When Si-site In in tetragonal SiS2 (1 in 16) is calculated with vdW-DF-cx (remark: doubtful: it includes the strain energy of another functional's geometry), the energy of substitution is 1.85 eV.

We ran HSE on Nb-site Ti in MgNbPd6 (P4/mmm, No. 123) (1 in 4) and found that its energy of substitution is -0.55 eV.

We ran GGA-PBEsol on Ti-site Sn in ZrTi2N (Cmmm, No. 65) (1 in 18) and found that its energy of substitution is 1.86 eV.

When Ba-site Sr in SrSi2-type BaSi2 (1 in 16) is calculated with GGA-PBEsol, the energy of substitution is 0.07 eV.

We ran r²SCAN on vanadium-site Al in YVO4 (I41/amd, No. 141) (1 in 6) (remark: doubtful) and found that its energy of substitution is 4.88 eV.

When vanadium-site W in V3S4 (P63/m, No. 176) (1 in 12) is calculated with GGA-PBEsol, the energy of substitution is 1.28 eV.

When Bi-site Ge in Ca4BiTe2I (I4/mmm, No. 139) (1 in 4) is calculated with r²SCAN (remark: doubtful), the energy of substitution is 1.82 eV.

We ran rVV10 on Sb-site Nb (6-fold site) in YSb4Te7 (P-3m1, No. 164) (1 in 12) (remark: doubtful) and found that its energy of substitution is 0.62 eV.

We ran HSE on Lu substituting for Mg in geikielite (MgTiO3) (R-3) (1 in 8) and found that its energy of substitution is -0.83 eV.

We ran GGA-PBEsol on Ca-site Sc (site 2 of 2) in Ca3As2P (P-62m, No. 189) (1 in 18) and found that its energy of substitution is -0.12 eV.

When Sn substituting for As (5-fold site) in LaIrPdAs2 (P4/nmm) (1 in 16) is calculated with optB88-vdW (remark: doubtful: it includes the strain energy of another functional's geometry), the energy of substitution is 0.63 eV.

When P substituting for N in LaHfNO2 (I212121) (1 in 6) is calculated with r²SCAN (remark: doubtful), the energy of substitution is 2.60 eV.

We ran r2SCAN+D3(BJ)-ATM on Li substituting for Mg in MgAs2 (I4122) (1 in 16) and found that its energy of substitution is 1.06 eV.

We ran SCAN+rVV10 on Se-site S in ordered CaSe0.25Te0.75 (Cmmm, No. 65) (1 in 4) (remark: doubtful: it includes the strain energy of another functional's geometry) and found that its energy of substitution is -0.18 eV.

We ran HSE on As substituting for Mg in MgO2 (Pa-3) (1 in 16) (remark: doubtful: it includes the strain energy of another functional's geometry) and found that its energy of substitution is 8.62 eV.

We ran r²SCAN on Mg substituting for In (12-fold site) in LaFeIn5 (P4/mmm) (1 in 20) (remark: not the ground state) and found that its energy of substitution is 0.20 eV.

When Mo-site Re (8-fold site) in a sheet of MoSTe (1 in 12) is calculated with GGA-PBEsol, the energy of substitution is 1.46 eV.

When Au substituting for Zn (site 2 of 2) in Zn3Ta2O8 (C2/c) (1 in 6) is calculated with SevenNet-0 (machine-learned potential), the energy of substitution is 3.84 eV.

When Re substituting for Zr in rock-salt ZrN (Fm-3m) (1 in 16) is calculated with TM (remark: doubtful: it includes the strain energy of another functional's geometry), the energy of substitution is 5.20 eV.

We ran MACE-MPA-0 (machine-learned potential) on Mo-site Cr in TaMoIr2Co4 (Amm2, No. 38) (1 in 4) and found that its energy of substitution is 0.48 eV.

When Sc-site Nb (next to 6 Ag, 2 Bi and 6 Sc) in Sc6Ag5Bi (C2/m, No. 12) (1 in 12) is calculated with HSE (remark: doubtful: it includes the strain energy of another functional's geometry), the energy of substitution is 1.84 eV.

We ran r²SCAN on Mn-site Cu (site 1 of 3) in MnGa (R-3m, No. 166) (1 in 13) (remark: doubtful) and found that its energy of substitution is -0.37 eV.

We ran HSE on Bi substituting for Cu in LaCuO3 (R-3c) (1 in 8) (remark: doubtful: the cells may differ in a second way, such as a distortion that only some of them made, so their differences needn't come from the stated change) and found that its energy of substitution is -3.12 eV.

We ran vdW-DF2 on Fe-site Cu in Fe2MnSnN (P4/mmm, No. 123) (1 in 12) (remark: doubtful: it includes the strain energy of another functional's geometry) and found that its energy of substitution is 1.32 eV.